Computed values

Compound & Symmetry & Functional & m$_e$* [m0] \\
\hline
monoclinic Sr$_2$BiAmO$_6$ & #14 & DFT (r2SCAN) & 2.90 \\
monoclinic Sr$_6$Si$_2$NH & #14 & r2SCAN+rVV10 & 0.43 \\
monoclinic LiAcTeO$_5$ & #15 & DFT (r2SCAN) & 0.59 \\
Cs2GaBSe4 & C2 & r2SCAN+rVV10 & 0.82 \\
rhombohedral NaMn$_2$Cr$_3$S$_8$ & #160 & DFT (r2SCAN) & 0.57 \\
hedenbergite (CaFeSi$_2$O$_6$) & - & r2SCAN+U & 9.30 \\
triclinic Sr$_4$HfN$_4$ & #2 & DFT (r2SCAN) & 0.39 \\
tetragonal La$_2$AgCuO$_2$Se$_2$ & #115 & DFT (r2SCAN) & 0.33 \\
CsGdS4 & P4/nbm & r2SCAN+rVV10 & 0.72 \\
monoclinic PdPuI$_6$ & #12 & r2SCAN+rVV10 & 4.50 \\
Ca3As2P & P-62m & r2SCAN+rVV10 & 0.19 \\
rhombohedral BaNi$_2$(AsO$_4$)$_2$ & #148 & r2SCAN+U & 0.44 \\
K3Na3CdBr8 & R-3m & r2SCAN+rVV10 & 0.48 \\
K2NaAlSb2 & Ibam & r2SCAN+rVV10 & 0.65 \\
triclinic Co$_2$HAsO$_6$ & #1 & r2SCAN+U & 25.00 \\
tetragonal NaTlHgF$_6$ & #102 & DFT (r2SCAN) & 0.51 \\
monoclinic Sr$_2$PdMoO$_6$ & #12 & DFT (r2SCAN) & 0.73 \\
RbCdAsO4 & P21/m & DFT (r2SCAN) & 0.43 \\
orthorhombic Li$_2$HgSnF$_8$ & #65 & DFT (r2SCAN) & 0.66 \\
monoclinic Rb$_3$Tl$_2$I$_5$ & #12 & r2SCAN+rVV10 & 0.70 \\
monoclinic K$_2$MgZr$_2$Se$_6$ & #12 & r2SCAN+rVV10 & 0.90 \\
rhombohedral MnHfO$_3$ & #148 & r2SCAN+U & 0.50 \\
tetragonal Ba$_2$PrUO$_6$ & #87 & r2SCAN+U & 2.30 \\
orthorhombic FrMnAlF$_6$ & #74 & r2SCAN+U & 0.46 \\